Computed values

potassium vanadium fluoride KVF4 (Pnma) by r²SCAN+U => net magnetic moment 0.00 μB per atom
sodium aluminum molybdenum oxide NaAlMoO5 (C2/c) by PBE => calculated band gap 2.01 eV
KCr2O4 (P21/m) by r²SCAN+rVV10 => formation energy -2.30 eV per atom
vanadium oxide VO (P3m1) by r²SCAN+U => largest atomic moment 2.18 μB, magnetisation 0.00 T, lead of parallel spins over the best other order -313.1 meV per magnetic atom
copper iron sulfide CuFeS2 (P4_12_12) by r²SCAN linear response, Monte Carlo => Néel temperature by linear response 720 K [expt.: CuFeS2 (chalcopyrite, I-42d): Néel temperature 825 K]
vanadium manganese antimonide VMnSb (P4/nmm) by r2SCAN => volume 17.6 Å³ per atom
Cu3Si2Te2O13 (P-1) by r²SCAN+D4 => net magnetic moment 0.00 μB per atom
Zn2GeS4 (I-42m) by HSE06 => calculated band gap 3.62 eV